Calculated properties

r2SCAN meta-GGA gives the (110) surface of La8PtAu2 (C2/m) (15.0 Å film) a mean density of states in a window of roughly ±0.2 eV centred on E_F of 1.170 states/eV per atom.
PET-OMat-S (machine-learned potential) gives Mg4In5Ga (P4/mmm) a wavenumber of the lowest-lying optical phonon at the Brillouin zone centre (negative if imaginary) of 12.89 cm⁻¹.
DFT-LDA gives a La5SiTe4(1 1 0) slab (I4/m) (14.2 Å film) a calculated E_gap of 0.0 eV.
DD-RSH-CAM gives the point defect Sr_Rb in Cs2RbK2CuSb2 (R-3m) (1 in 4) a calculated width of the largest electronic gap close to E_F of 0.756 eV, a calculated HOMO-LUMO gap of 0.570 eV, a net spin magnetisation per cell of 1 Bohr magnetons and a maximum atom-resolved spin moment of 0.042 Bohr magnetons.
PET-OMAD-S (machine-learned potential) predicts that Y2VIr2Rh (C2/m) has a formation enthalpy of -0.7 eV atom⁻¹.
HISS gives BaGe7P12 (R-3) an elastic constant C13 of 24.41 GPa, an elastic constant C33 of 97.47 GPa, an elastic constant C44 of 35.20 GPa and a Hill-averaged Poisson ratio of 0.199.
HSE06 hybrid DFT predicts that Sr4Pd8Bi3Sb (Fmm2) has a calculated E_gap of 0.0 eV.
GW (G0W0@r2SCAN) predicts that a half-Heusler TiNiGe(1 1 0) slab (F-43m) (11.9 Å film) has a calculated direct gap E_g,dir of 0.485 eV.
PET-OMAD-S (machine-learned potential) predicts that Ta3Pt4 (I4/mmm) has an incompressibility of 246 GPa.
DFT-LDA predicts that S substituting for Se in Cd2SeTe (Pmc21) (1 in 8) (remark: doubtful: it includes the strain energy of another functional's geometry) has a substitution energy of -0.2 eV.
sX-LDA gives the point defect Ga_In in a sheet of InSiTe3 (1 in 6) an ionization potential (IP) of 5.7 eV.
r2SCAN meta-GGA predicts that the point defect Ge_Pd in merenskyite (PdTe2) (1 in 9) (remark: doubtful) has a mean density of states in a window of roughly ±0.4 eV centred on E_F of 0.433 states/eV per atom.
HSE06 hybrid DFT predicts that Ir3Pt (P4/mmm) has a mean density of states in a window of roughly ±0.2 eV centred on E_F of 0.806 states/eV per atom and an average electron speed at the Fermi level of 6.379 10⁵ m/s.
HSE06 hybrid DFT gives an Y3ScAg2(1 1 0) slab (P4/mmm) (7.5 Å film) (remark: doubtful: it includes the strain energy of another functional's geometry) a surface energy per unit area of 1.0 J/m2.
GGA-PBEsol gives HfNbWC3 (P3m1) (remark: without LO-TO splitting) a highest Γ-point phonon frequency of 646 cm⁻¹.
r2SCAN meta-GGA predicts that Ca6Mg5Al (Immm) has a mean atomic volume of 30 Å³/atom.